Simulation summary

We ran r²SCAN on MoCu5 [P-62m] and found that its calculated E_gap is 0.00 eV.

We ran r2SCAN+D3(BJ) on monoclinic ordered In₂SSe₁.₅Te₀.₅ [Pm, no. 6] (under an applied pressure of 1.5 GPa) and found that its calculated E_gap is 0.18 eV.

We ran GLLB-SC on tetragonal SrCu₂O₂ [I4₁/amd, no. 141] ((110)-plane biaxial strain: +0.5%) and found that its calculated E_gap is 3.34 eV. Experimentally, unstrained SrCu2O2 (I41/amd) has a band gap of 3.3 eV (298 K).

We ran PBEsol on monoclinic Ba₂AgGa₂O₆ [C2/m, no. 12] and found that its calculated E_gap is 0.00 eV.